DFT results

| Crystal | Space group | Case | Theory | Remark | Static dielectric constant | measured |
|---|---|---|---|---|---|---|
| Li4NH | I41/a | - | r2SCAN+D4 | - | 10.9 | - |
| In<sub>3</sub>ScAl<sub>2</sub>N<sub>6</sub> | P31m | -0.8% uniaxial strain parallel to [11-20] | PBE | doubtful | 11.9 | - |
| zhangpeishanite (BaFCl) | - | +2.4% (001) biaxial strain | PBE | - | 11.3 | - |
| ordered Sn<sub>0.25</sub>Si<sub>0.75</sub>O<sub>2</sub> | C2/m | +2% (010) biaxial strain | PBEsol | doubtful | 17.9 | - |
| TlScS2 | P63/mmc | +2% biaxial strain in the (0001) plane | PBEsol | - | 28.1 | - |
| BeSO<sub>4</sub> | I-4 | pressurized to 6 GPa | PBE | - | 4.5 | - |
| Na2LiAlH6 | Fm-3m | -1% uniaxial strain along [110] | PBEsol | - | 11.7 | - |
| Hf<sub>2</sub>ZrTiO<sub>8</sub> | Cmmm | - | PBEsol | - | 53.6 | - |
| ordered Ga<sub>0.5</sub>Al<sub>0.5</sub>N | P4/mmm | -1.6% (001) biaxial strain | PBEsol | - | 32.2 | - |
| cubic K<sub>2</sub>SiF<sub>6</sub> | Fm-3m | - | r²SCAN | - | 5.0 | - |
| NaLiSe | F-43m | -0.75% (001) biaxial strain | PBE | - | 8.5 | - |
| ordered Cd<sub>0.5</sub>Zn<sub>0.5</sub>S | P-4m2 | +1.5% (001) biaxial strain | PBEsol | - | 9.7 | - |
| La2ScAlO6 | R-3 | -1.6% biaxial strain in the (0001) plane | PBEsol | - | 36.1 | - |
| CdCrO<sub>4</sub> | I4<sub>1</sub>/amd | - | PBEsol | - | 11.9 | - |
| Mg<sub>3</sub>Zn<sub>2</sub>CdS<sub>3</sub>Se<sub>3</sub> | P31m | -2.4% uniaxial strain parallel to [0001] | PBEsol | - | 8.5 | - |
| Ba<sub>2</sub>CaWO<sub>6</sub> | I4/m | - | PBE | - | 29.1 | - |
| Na3LiS4 | P-3m1 | - | PBEsol | doubtful | 10.3 | - |
| h-MgO | P63/mmc | +1.5% uniaxial strain along [0001] | PBE | - | 8.3 | unstrained MgO (phase not stated): static permittivity = 9.8 (single crystal, 80 K, at 8 GHz) |
| Ba5Cl2Br8 | P4/n | - | PBEsol | - | 8.6 | - |
| zinc-blende CdS | F-43m | -2% uniaxial strain along [001] | PBEsol | doubtful | 9.9 | unstrained CdS (P63mc): static permittivity = 9.12 |
| elpasolite Cs<sub>2</sub>LiYCl<sub>6</sub> | Fm-3m | -2.4% uniaxial strain parallel to [001] | PBE | - | 18.8 | - |
| ordered Ge<sub>1.5</sub>Si<sub>1.5</sub>N<sub>4</sub> | P-6 | +2.4% equibiaxial strain in (0001), other strain components zero | PBEsol | - | 9.3 | - |
| diamond (C) | - | -1% uniaxial strain parallel to [110] | PBEsol | - | 5.9 | C (diamond, Fd-3m): static permittivity = 5.5 (undoped) |
| ordered Sn<sub>0.5</sub>Si<sub>0.5</sub>O<sub>2</sub> | C222<sub>1</sub> | +0.8% uniaxial strain parallel to [100] | PBE | - | 5.3 | - |